Computed values

tetragonal Hg₄CdTe₅(100) (space group I4̄m2), 4.7 Å thin film | SevenNet-l3i5 (machine-learned potential) | surface energy: 0.07 J/m2
FeB-type zirconium monogermanide(010), 7.9 Å thin film | GGA-PBE | surface energy: 1.49 J/m2
orthorhombic SnAg₃(100), 7.2 Å thin film | GGA-PBE (remark: doubtful: it includes the strain energy of another functional's geometry) | surface energy: 0.66 J/m2
cubic thorium dodecaboride(001) (space group Fm3̄m), 7.6 Å thin film | r²SCAN | surface energy: 3.66 J/m2
Sc3C2F (space group P-3m1), (11-20) surface, 6.6 Å film | vdW-DF2 (remark: doubtful: it includes the strain energy of another functional's geometry) | surface energy: 2.01 J/m2
tetragonal TiHfC₂(110) (space group P4/mmm), 8.9 Å thin film | GGA-PBEsol | surface energy: 1.84 J/m2
tetragonal RuHfSr₂O₆(100) (space group I4/m), 11.4 Å thin film | SevenNet-l3i5 (machine-learned potential) | surface energy: 1.09 J/m2
rhombohedral CdHgSTe(112̄0) (space group R3m), 4.4 Å thin film | GGA-PBEsol | surface energy: 0.18 J/m2
YInN2 (space group P4/mmm), (110) surface, 9.5 Å film | PW91 (remark: doubtful: it includes the strain energy of another functional's geometry) | surface energy: 0.75 J/m2
PtCuAl4 (space group Cmme), (110) surface, 4.5 Å film | GGA-PBE | surface energy: 1.10 J/m2
tetragonal Cs₅ClBr₄(100) (space group I4/m), 16.9 Å thin film | GGA-PBEsol | surface energy: 0.13 J/m2
orthorhombic GaIn₂(010) (space group Fmmm), 4.8 Å thin film | PET-OMAD-S (machine-learned potential) (remark: doubtful) | surface energy: 0.49 J/m2